{"compound": "bare Cu2O(111)", "system": "surface Cu atom (bonded to 2 O; 0.7 Å below the adsorbate-free surface's top heavy atom) beside reacted GaMe3 (split into C2H6Ga (on O) and CH3O (with O from the slab, with no bond to the surface)), coverage 0.81 per nm²", "method": "r2SCAN+rVV10", "remark": "another termination may be more stable; the surface is metastable, as it has a lower form; includes a rearrangement of the slab; other products may be lower", "bond length d(Cu-O) [Å]": 1.84}